Simulation summary

With PBEsol on HSE06 geometries, we obtain for P on Si's site next to P on Si's site in α-quartz SiO2 (P3221) (charge +1, spin 1/2, about C1 symmetry, nucleus: O with 1 P at 1.60 Å and 1 Si at 1.64 Å, 1.6 Å from the atom with the most spin) (remark: this charge is never the stable one) an isotropic hyperfine interaction with the oxygen-17 nucleus of -98.9 MHz, an axial component of the ¹⁷O hyperfine tensor, (A∥ − A_iso)/2 of -25.3 MHz, an oxygen-17 quadrupole coupling constant (QCC) of -6.00 MHz and a local spin population from Voronoi analysis of 0.151 electrons.

With rev-vdW-DF2, we obtain for adsorbed SiH on Mo(110) with preadsorbed O at 10.7 atoms/nm² (in-plane cell area 1.12 nm²) (remark: the layer has a lower arrangement that the search missed) a shortest Si-Mo distance (adsorbate Si, surface Mo) of 2.48 Å and an adsorbate Si–H bond length of 1.50 Å.

With PBE0-D3(BJ)//ωB97X-D3(BJ), we obtain for the removal of NH2 from gaseous GaCl2(NH2) to leave GaCl2 (remark: not checked against measurements) a ΔE_diss(0 K) of 3.54 eV.

Calculations on the transition state of the gas-phase reaction MoOCl4 + Si(OH)(CH3)(OSiH3)2 → Mo(OSi(CH3)(OSiH3)2)(OH)Cl4 (singlet path; second reactant: a molecular model of a silanol beside a methyl; surface modeled: a low-k organosilicate) with ωB97X-V yield a d(H–O) of the breaking bond of 1.35 Å, a Mayer bond order of the breaking H–O bond of 0.27, a length of the forming Mo–O bond of 2.06 Å, a Mayer bond index for the forming Mo-O bond of 0.63, a length of the forming H–O bond of 1.11 Å and a Mayer bond index for the forming H-O bond of 0.61.

With r2SCAN+rVV10, we obtain for co-substituted orthorhombic HfO2 (space group Pbcn, No. 60) with 12.5% V occupancy of the cation sites and 6.25% N occupancy of the anion sites (σ = 0, single SQS configuration, Hf28V4O60N4) (remark: not checked against measurements) an energy difference from the polar Pca2_1 phase, E − E(Pca2_1) of 21.9 meV per formula unit.

Calculations on the reaction Hf(NO3)4 → HfN4O12* (with its ring open) at a full inhibitor layer of acetic acid (bound by AcOH → C2H3O2* + ½ H2; 6.7 per nm²) on clean (111) facet of Cu (A = 1.48 nm² per cell) with r2SCAN+rVV10 (remark: not checked against measurements; the inhibitors move aside, over an unknown barrier) yield a final-state energy with products adsorbed, relative to reactants at infinite separation of -1.22 eV.

Calculations on the reaction MoCl5 → MoCl4* + Cl* at a full inhibitor layer of butylphosphonic acid (bound by BuPO3H2 → PC4H10O3* + ½ H2; 5.6 per nm²), less one molecule per cell, on clean TiN(100) surface (A = 1.78 nm² per cell) with r2SCAN+rVV10 (remark: not checked against measurements; a product has no bond to the surface, and might desorb) yield a final-state energy with products adsorbed, relative to reactants at infinite separation of -2.10 eV.

With HSE06//r2SCAN+rVV10, we obtain for the reaction O(surface) + Cl2(g) → 2 Cl(surface) + 1/2 O2(g) on rearranged form of bare monoclinic HfO2(001), after replacing 5.7 O per nm² by 2 Cl each (1.05 nm² cell) (remark: not checked against measurements; a rebuilt layer, which a real surface needn't reach) a mean energy change of the reaction on going from zero to this coverage of -0.49 eV.

With r²SCAN, we obtain for polar orthorhombic (Pca21) ZrO2 ((011) film at -2% biaxial strain, single domain, axis 1 the long one and 3 along the polarization as counted from fluorite) (remark: not checked against measurements) a piezoelectric stress coefficient e33 of -1.56 C/m², a piezoelectric stress coefficient e31 of -1.15 C/m², a piezoelectric stress coefficient e32 of -1.67 C/m², a piezoelectric stress coefficient e15 of -0.09 C/m² and a piezoelectric stress coefficient e24 of 0.88 C/m².

Calculations on the gas-phase ion-pair formation e⁻ + P(vinyl) → P⁻ + C2H3⁺ + e⁻ with B2GP-PLYP-D3(BJ)//ωB97X-D3(BJ) (remark: not checked against measurements) yield a thermodynamic energy threshold E_thr at 0 K of 11.46 eV.

Calculations on gaseous Mo(C4H6)(CO)4 (name: (butadiene)tetracarbonylmolybdenum) with B2GP-PLYP-D3(BJ)//ωB97X-D3(BJ) (remark: not checked against measurements) yield an ionisation energy (vertical) of 7.81 eV, an IE_ad of 7.61 eV, a vertical electron affinity of 0.43 eV, an AEA with rearrangement upon electron attachment of 0.96 eV and an anion vertical detachment energy (after anion rearrangement) of 1.86 eV.

With dielectric-dependent range-separated hybrid r2SCAN, we obtain for Pt on Se's site in free-standing monolayer 1T-PtSe2 a thermodynamically stable charge state with the Fermi level at mid-gap of 0.00 e and a one and only stable charge state of 0.00 e.

Calculations on a two-atom system of uncharged Li and Al in free space (different orbitals for different spins, lowest state found) with scalar-relativistic r2SCAN yield an expectation value of the total spin-squared operator S² at r = 1.2 Å of 2.09, an expectation value of the total spin-squared operator S² at r = 1.3 Å of 2.09, an expectation value of the total spin-squared operator S² at r = 1.4 Å of 2.08, an expectation value of the total spin-squared operator S² at r = 1.5 Å of 2.07, an expectation value of the total spin-squared operator S² at r = 1.6 Å of 2.06 and an expectation value of the total spin-squared operator S² at r = 1.8 Å of 2.04.

With PBEsol ΔSCF on r2SCAN geometries, we obtain for the P_Si–O_N center in β-Si3N4 (charge 0, on the N site with 3 Si at 1.73 Å, atom: P with 3 N at 1.73 to 1.77 Å, part of the defect) (remark: such values missed their lab check, which had only other elements) a P 2p BE shift referenced to the phosphorus-on-silicon defect with charge +1 of -2.73 eV.

Calculations on wurtzite AlN with Sc on 33.3% of the cation sites ((0001) film at +3% biaxial strain, one quasi-random Al32Sc16N48 cell) with r2SCAN+rVV10 (remark: this method missed its lab check) yield an in-plane optical dielectric constant (perpendicular to c) of 5.05 and a high-frequency relative permittivity ε∞ along c of 5.37.

Calculations on the gas-phase dissociative electron attachment e⁻ + MgHEt → MgEt⁻ + H with ωB97M-V//ωB97X-D3(BJ) (remark: not checked against measurements) yield a thermodynamic energy threshold E_thr at 0 K of 2.14 eV.

Calculations on an O atom (bonded to 2 Ga and 1 Zn; to 1 In, 2 Ga and 1 Zn without the defect; 2.80 Å from the defect) at an O vacancy (charge 0; the missing O was bonded to 1 In, 1 Ga and 1 Zn; nearest metals In at 1.6 Å, Ga at 1.6 Å, Zn at 2.7 Å, Zn at 3.1 Å and Ga at 3.4 Å) in am-InGaZnO4 with r²SCAN (remark: such values missed their lab check; a learned potential made the glass) yield a NQCC C_Q for ¹⁷O of -3.81 MHz and a η (EFG) of 0.70.

Calculations on the reaction Rh(hfac)(CO)2(g) + 7/2 O3(g) → Rh(s) + 5/2 CF2O(g) + 1/2 CO2(g) + 4 CO(g) + 7/2 O2(g) + HF(g) (hfac: hexafluoroacetylacetonate) with CCSD(T) with measured sublimation enthalpies yield a ΔH_rxn(298 K) of -11.09 eV.

Calculations on the reaction Mo(cht)(CO)3 → Mo(cht)(CO)2* + CO (Mo(cht)(CO)3 = tricarbonyl(cycloheptatriene)molybdenum) on AlN(0001) with three NH2 and one NH3 per four surface Al atoms (A = 1.00 nm² per cell) with ωB97M-V//r2SCAN+rVV10 (remark: not checked against measurements; the polar slab has an unscreened field) yield a final-state energy with products adsorbed, relative to reactants at infinite separation of 0.19 eV, a ΔEr for non-interacting reactants going to non-interacting products of 0.41 eV and an energy cost of desorbing the volatile by-product of 0.22 eV.

Calculations on the Ta_Li defect at the (11-20) 180° domain wall in R3c LiTaO3 (wall of Y type, charge +4, defect at (0.25, 0.25, 0.25) in the non-polar parent phase's rhombohedral cell, coverage of one defect per 81 Å² of wall) with PBEsol on r2SCAN+rVV10 geometries (remark: not checked against measurements) yield a pristine-wall migration barrier for the same area of wall of 0.105 eV.

With CCSD(T)//ωB97X-D3(BJ), we obtain for the gas-phase dissociative electron attachment e⁻ + MeOH → CH2OH + H⁻ (parent molecule: methanol) (remark: not checked against measurements) a thermodynamic energy threshold E_thr at 0 K of 3.35 eV.

With r²SCAN, we obtain for an O atom (bonded to 1 In, 2 Ga and 1 Zn at 1.86 to 2.20 Å) in amorphous mixed oxide of indium, gallium and zinc in the atomic proportions 1:3:2 (defect-free quenched configuration #2) (remark: such values missed their lab check; a learned potential made the glass) a NQCC C_Q for ¹⁷O of -3.23 MHz and a η (EFG) of 0.87.

With r2SCAN + SOC, we obtain for YRu2Si2 (I4/mmm, #139) (remark: not checked against measurements) an AFS (sum of spin-up and spin-down) of 22.8 Å⁻², an average carrier speed at the Fermi level of 5.95 ×10⁵ m/s and a g(EF), electronic density of states per atom at the Fermi level of 0.416 states/(eV atom).

Calculations on an O atom (bonded to 2 In and 2 Ga; 3.41 Å from the defect) at an O vacancy holding two H (charge 0; as two H on metals; the missing O was bonded to 4 In; nearest metals In at 2.1 Å, In at 2.2 Å, In at 2.6 Å, In at 2.6 Å and In at 3.3 Å) in amorphous mixed oxide of indium, gallium and zinc in the atomic proportions 4:2:3 with r²SCAN (remark: not checked against measurements; a learned potential made the glass; with the core hole its sign may differ) yield an O 1s BE shift (initial state only) vs. mean O BE of the defect-free film of -0.19 eV and an O 1s BE shift (initial state only, same atom, defective minus pristine) of -0.04 eV.

With rev-vdW-DF2//r2SCAN+rVV10, we obtain for the reaction [C6H6N]* + HfCl4 → Cl* + [C6H6N]HfCl3 at a full inhibitor layer of aniline (bound by aniline + OH* → C6H6N* + H2O; 4.2 per nm²) on Cu2O(100) with 5.6 bridging OH per nm² (a model of copper's native oxide) (1.43 nm² cell) (remark: not checked against measurements; in the adsorbed product the ligand only bridges to the surface) a final-state energy with products adsorbed, relative to reactants at infinite separation of 0.78 eV.

Calculations on antipolar orthorhombic (Pbca) Hf0.5Zr0.5O2 with Ga on 12.5% of the cation sites and Ta on 12.5% of the cation sites (stress-free, one quasi-random Hf12Zr12Ga4Ta4O64 cell) with HSE06 on r2SCAN+rVV10 geometries (remark: not checked against measurements) yield an energy difference from the polar Pca2_1 phase, E − E(Pca2_1) of 27.7 meV per formula unit.

Calculations on the point defect Pt_Si in 4H-SiC (at the h site of Si, total magnetic moment 0 μ_B for q = +2 and 1 μ_B for q = +1) with r²SCAN (remark: such values missed their lab check) yield a 0 K emission peak width (FWHM) for capture of a CBM electron by the +2 charge state of 0.34 eV.

Calculations on a C atom (in C2H6N; bonded to 3 H and N; one of 2 alike) of reacted SiH(NMe2)3 (split into C4H13N2Si (on Si) and C2H6N (on Si)) on bare Si(100), with buckled dimers (p(2×2)) (coverage 0.85 per nm²) with r2SCAN on r2SCAN+rVV10 geometries (remark: other products may be lower) yield a net Bader charge of the carbon atom in the ground state of 0.36 e, a C Bader charge (core-hole state, incl. hole charge) of -0.77 e, a number of electrons gained by the adsorbate on core-hole formation from Bader analysis, which overestimates the charge transfer of 0.16 and an initial-state C 1s CLS range over like atoms (max − min) of 0.16 eV.

Calculations on a short-circuited Pt(001)/BaTiO3(001)/Pt(001) capacitor with a tetragonal P4mm film (21 cation planes thick, ending in BaO, fcc Pt strained to fit the film, abrupt single-domain model, at the interface that the polarization points away from) with r2SCAN+rVV10 (remark: not checked against measurements) yield an areal density of O(film)–Pt(electrode) contacts of 6.4 per nm², a shortest O(film)–Pt(electrode) distance of 2.09 Å, an average O(film)–Pt(electrode) contact distance of 2.09 Å, an areal density of Ba(film)–Pt(electrode) contacts of 31.8 per nm², a shortest Ba(film)–Pt(electrode) distance of 2.89 Å and an average Ba(film)–Pt(electrode) contact distance of 3.55 Å.

With HSE06, we obtain for the point defect v_In in bixbyite In2O3 (Ia-3, #206) (ground-state structure at each charge state q) (remark: an unsure charge correction; its two charges lie on unlike sites or axes; not checked against measurements) a rate of change with pressure of ET − EV for the (0/-3) level of 14 meV/GPa and a d(EC − ET)/dp, 0/-3 level of 23 meV/GPa.

Calculations on gaseous Rh(hfac)(C2H4)2 (name: bis(ethylene)(hexafluoroacetylacetonato)rhodium) with r2SCAN-D4//ωB97X-D3(BJ) (remark: not checked against measurements) yield an ionisation energy (vertical) of 7.97 eV, an IE_ad of 7.82 eV, a vertical electron affinity of 1.21 eV, an EA_ad of 1.72 eV and a vertical photodetachment energy of the anion of 1.94 eV.

Calculations on F on O's site in amorphous In-Ga-Zn oxide (In:Ga:Zn = 10:1:1) (at an O site originally bonded to Zn at 1.97 Å, In at 2.13 Å, Ga at 2.15 Å, In at 2.21 Å, Fermi level at the conduction band minimum, against ½F2 and ½O2) with HSE06 (relaxed in HSE06) (remark: a learned potential made the glass; not checked against measurements; one site in one model) yield a formation energy in charge state +1 of -1.62 eV.